compound; symmetry; system; theory; remark; result
decomposition of SiH₃N(CH₃)₂* to N(CH₃)₂* + SiH₃* on C54-structured TiSi₂(111) with Si termination and a precoverage of 13.2 F/nm²; -; surface cell area 1.36 nm²; RPBE//rev-vdW-DF2; "the surface itself rearranges; the layer rearranges into a lower form than its reference; it may split as it lands; the layer has a lower arrangement that the search missed; the barrier may be too high, as the path starts above the reactants' lowest state; counts from the reactant's rearranged layer; the top may be too high, as its layer is in a higher form than the reactant's; the search may have missed a lower arrangement of the layer; may include a further rebuilding of the surface; the layer is metastable"; intrinsic activation energy of the surface step, from the adsorbed reactant 2.16 eV
uncoated rutile-phase SnO₂(110); -; ordered monolayer of the alcohol C12H26O (R-OH → RO* + H*, R = dodecyl, H* on a surface anion); BEEF-vdW on rev-vdW-DF2 geometries; "this kind of calculation missed its lab check; sensitive to the slab's thickness; at one density or more, protons moved, so the layer isn't quite the equation's product"; surface coverage that minimizes the energy per molecule (out of 2.33, 3.11 and 4.66) 2.33 molecules/nm²
wurtzite AlN; P6₃mc; complex of a Ga substitutional on Al and a Li substitutional on Al, charge -1, spin 1/2, about Cs symmetry, nucleus: Ga with 4 N at 1.92 to 1.97 Å, part of the defect, 1.93 Å from the atom with the most spin; DD-PBE0 on HSE06 geometries; the isotropic part lacks core polarization; "isotropic hf interaction constant a of ⁶⁹Ga -89.9 MHz; Ga-69 dipolar hyperfine constant A_dip (A∥ = A_iso + 2A_dip) -0.55 MHz"
hydroxylated α-Al2O3(0001), with 15.3 bridging OH per nm²; -; reaction O-H* + Mg(EtCp)2 → O-Mg(EtCp)* + EtCpH (first ligand exchange), 1.37 nm² cell; RPBE//r2SCAN+rVV10; "not checked against measurements; a ligand has slipped in that state"; initial-state adsorption energy ΔE_ads (negative if energetically favourable) 0.60 eV
Zn2SnO4; P4122; Mo on Zn's site, on the 4a site with 6 O neighbours at a mean 2.13 Å; HSE; -; "shortest Mo–O separation, defect charge +4 1.78 angstrom; Mo displacement from the ideal lattice site, charge state +4 0.16 angstrom; shortest Mo–O separation, defect charge +3 1.91 angstrom; Mo displacement from the ideal lattice site, charge state +3 0.04 angstrom; shortest Mo–O separation, defect charge +2 1.98 angstrom; Mo displacement from the ideal lattice site, charge state +2 0.03 angstrom"
GaMe3 adsorbed on β-Si3N4(0001) with 6.0 Cl and 6.0 NH per nm²; -; coverage 0.67 per nm², reacted: split into GaC2H6Cl (with Cl from the surface, unbound) and CH3 (on Si), 1 Ga-C bond opened; RPBE-D3//r2SCAN+rVV10; "not checked against measurements; other products may be lower"; reactive adsorption energy from the gas (negative if exothermic) -0.96 eV
Ni₂Si; Pnma; diffusion of interstitial Al, c > a > b; r²SCAN; -; "net Bader charge of the Al atom in the transition state 2.18 e; m_Al at the TS 0 μ_B; saddle-point relaxation volume 22.9 Å^3; shortest Al–Ni separation in the transition-state geometry 2.16 angstrom; shortest Al–Si separation in the transition-state geometry 2.33 angstrom"
amorphous InGaZnO₄ with 6.9 OH/nm²; -; "band of the antisymmetric Si-Cl stretch of Cl bonded to Si (3 modes per cell) at the reacting site before the step O-H* + O-Si(SiCl3)Cl2* → (O)2Si(SiCl3)Cl* + HCl (earlier: Si2Cl6 binds at O-H and loses Cl as HCl; SiCl3 = trichlorosilyl), cell area 1.2 nm²"; GGA-PBEsol; "not checked against measurements; one small patch, and a learned potential made the glass; rough, from few k-points"; in-plane infrared intensity Ix + Iy per cell 310 km/mol
ordered AlSb₀.₅As₀.₅; P4̄m2; Sr substitutional on Al, alloy with ordered site occupancies; HSE; not checked against measurements; "most positive stable charge 1 e; lowest stable charge state q -1 e"
rhombohedral LaAlO3; R-3c; interstitial H, charge -1, Ci symmetry, local vibrational mode: the highest of 3; r²SCAN; -; "Δω_harm (H→D at the defect) -595.4 1/cm; harmonic H/D frequency ratio with the defect's H replaced by D 1.409"
[Co(C₂HO₄)(H₂O)₅]²⁺(aq); -; "octahedral, singlet, ligand bound by 1 carboxyl O, protonated at carboxyl O; ligand, in any protonation state: oxalate"; ωB97M-V/SMD//B3LYP-D4 with no outer waters; -; "HOMO energy -11.112 eV; LUMO level (possibly a diffuse orbital) -1.263 eV; solvation energy ΔE_solv in implicit solvent -1028.3 kJ mol⁻¹; dipole moment about the center of mass 21.99 D"
HNMe2 adsorbed on graphite(0001); -; coverage 0.77 per nm², intact; r2SCAN+rVV10; -; "adsorbate charge state from Bader charge analysis (net charge, electron gain negative) 0.01 e; ΔΦ -0.29 eV"